{"compound": "V_O–2H complex near the interface of m-HfO2(001) on a-SiO2", "system": "5.9 Å from interface 1 in m-HfO2", "method": "HSE06", "remark": "one site in one model; an unsure charge correction; its depth differs with its charge; not checked against measurements", "binding energy (positive if bound) relative to 2 separate atoms of interstitial H 4.7 Å into the monoclinic HfO2 (Fermi level at the CBM of monoclinic HfO2) [eV]": 1.05}